4H-SiC, Mgᵢ defect, 4H phase, 1 × 10^20 cm^-3 of defects with charge +2, ignoring phonon scattering by free carriers; r2SCAN + T-matrix and Boltzmann transport (remark: this method missed its lab check on dopants that give free carriers; the defect's scattering is probably a little low); 300 K lattice thermal conductivity k_⊥c: 284 W/m·K; κ_ph(300 K) along c: 245 W/m·K
GaInZnO₄ (R3m), Ti_In defect, orientationally averaged, ordered configuration, +1 charge state, without scattering by free carriers; r2SCAN + T-matrix and Boltzmann transport (remark: this method missed its lab check on dopants that give free carriers; the defect's scattering is probably a little low; the change in the bonds probably reaches beyond the atoms calculated; the real, disordered material conducts heat much less well); k_L (300 K, defect conc. 1e17 cm⁻³): 24.8 W/m·K; lattice thermal conductivity (LTC) with 1 × 10^18 defects/cm^3 at room temperature: 24.7 W/m·K; k_L (300 K, defect conc. 1e19 cm⁻³): 24.4 W/m·K; phononic thermal conductivity at room temperature with 1 × 10²⁰ defects per cubic centimeter: 22.2 W/m·K; κ_L at room temperature with 1 × 10²¹ defects/cm³: 15.3 W/m·K
Ge-I, Pt_Ge defect, neutral defects at 1e20 cm⁻³; HSE06 (partly with r2SCAN force constants) + T-matrix and Boltzmann transport (remark: the same calculation in r2SCAN missed its lab check; rough, as its electronic state depends on the k-points; rough, as an atom is too loosely held to be harmonic; the force constants are rough); κ_L (300 K, defect mass perturbation only): 43.4 W/m·K; lattice thermal conductivity κ_L at room temperature including only the force-constant perturbation of the defect: 20.4 W/m·K
wurtzite GaN, In_Ga defect, neutral defects at 1e20 cm⁻³; r2SCAN + T-matrix and Boltzmann transport (remark: this method missed its lab check); 300 K lattice thermal conductivity k_⊥c: 148 W/m·K; κ_ph(300 K) along c: 148 W/m·K